DFT results

| Formula | Symmetry | System | Theory | ΔHf [eV/atom] | observed |
|---|---|---|---|---|---|
| YIrPtSi2 | #129 | - | r²SCAN | -1.20 | - |
| SnNb3S6 | #166 | - | r²SCAN | -1.11 | - |
| KSn2Br5 | I4/mcm | - | HSEsol | -1.09 | - |
| rock-salt lithium chloride | #225 | - | r²SCAN0 | -2.11 | formation enthalpy -409.9 kJ/mol (298 K) |
| Cu2MnSiSe4 | #7 | - | r²SCAN+rVV10 | -0.49 | - |
| LiCaSb | #216 | - | r²SCAN | -1.00 | - |
| fluorite-type lead dioxide | - | - | r²SCAN | -0.84 | PbO2 (tetragonal, P42/mnm): formation enthalpy -277 kJ/mol |
| RhPtBi4 | #12 | spin-restricted | r²SCAN | -0.19 | - |
| Be6Fe2O9 | #8 | - | r²SCAN+U | -2.48 | - |
| skippenite (Bi2TeSe2) | - | - | r²SCAN+D4 | -0.35 | formation enthalpy -128 kJ/mol, or -0.265 eV/atom |
| LiCrSe | P4/nmm | - | r²SCAN | -0.73 | - |
| Bi4NiCoO8 | #32 | - | r²SCAN+U | -1.31 | - |
| CaNi2GaO6 | C2/m | - | r²SCAN+rVV10 | -1.78 | - |
| strontium lutetium oxide (SrLu2O4) | #63 | - | r²SCAN | -3.59 | - |
| NaCuZrS3 | #63 | - | r²SCAN | -1.41 | - |
| Sr4Mn2Fe2O9 | #107 | - | r²SCAN | -2.40 | - |
| Li5GaS4 | P21/m | - | r²SCAN | -1.37 | - |
| K4Ag2Te | #166 | - | HSE06 | -0.35 | - |
| Cs4NaCl3 | #221 | - | r²SCAN+rVV10 | -1.57 | - |
| SmCrTeO6 | P-31c | - | r²SCAN+U | -2.39 | - |
| CuMnOF2 | #5 | - | r²SCAN+rVV10 | -1.96 | - |
| KAg2FeV2O8 | #147 | - | r²SCAN | -1.91 | - |
| Cs2KAlF6 | R-3m | - | r²SCAN | -3.42 | - |
| MgAgSn | #216 | - | PBE | -0.17 | - |